First-principles data

Formula	Space group	System	measured	Method	Remark	Result
RbHTe	P21/m	-	-	r²SCAN	-	hole mass (harmonic mean over directions) 0.825 m_e
Cs₂BiSbS₄	R3m	2 + 2 superlattice	-	HSE	-	hole mass (harmonic mean over directions) 1.692 m_e
CaMgSbH	P6̄m2	-	-	r²SCAN	-	hole mass (harmonic mean over directions) 0.320 m_e
SiGeS4	Pc	2 + 2 superlattice	-	GGA-PBEsol	doubtful	hole mass (harmonic mean over directions) 0.681 m_e
Sc2SeSF2	P21/m	2 + 2 superlattice	-	HSE	doubtful	hole mass (harmonic mean over directions) 0.456 m_e
indium monophosphide	P4₂/mnm	-	InP (F-43m): hole mass = 0.56 m_e (300 K)	GGA-PBEsol	-	hole mass (harmonic mean over directions) 0.171 m_e
HfAuIn	F4̄3m	-	-	WC	-	hole mass (harmonic mean over directions) 0.544 m_e
indium(II) sulfide	Pnnm	-	-	PBEsol+D3	doubtful: it relaxed to a cell whose proportions differ from the given one's by over 8%	hole mass (harmonic mean over directions) 0.303 m_e
Ba2CPNIBr	Cm	1 + 1 superlattice	-	MS2	-	hole mass (harmonic mean over directions) 2.069 m_e; median energy of the optical transitions 6.712 eV
Cu2CdGeS4	I-42m	-	-	HLE17	-	hole mass (harmonic mean over directions) 0.613 m_e
CsNaZn₂AsP	P4mm	1 + 1 superlattice	-	mTASK	-	hole mass (harmonic mean over directions) 0.494 m_e
LaBr₂I	P2₁/m	-	-	SCAN+rVV10	-	hole mass (harmonic mean over directions) 1.003 m_e
Mg₄ZnHgAs₄	P3m1	1 + 1 superlattice	-	WC	doubtful: the gap is so narrow that the bands may be inverted	hole mass (harmonic mean over directions) 0.240 m_e
CdZn₅Se₃S₃	R3	1 + 1 superlattice	-	TASK	-	hole mass (harmonic mean over directions) 0.443 m_e
CsRbAg₂Cd₂Se₄	P4̄m2	1 + 1 superlattice	-	HSE	-	hole mass (harmonic mean over directions) 1.102 m_e
RbTlF2	Pmma	4 + 4 superlattice	-	rev-vdW-DF2	-	hole mass (harmonic mean over directions) 0.976 m_e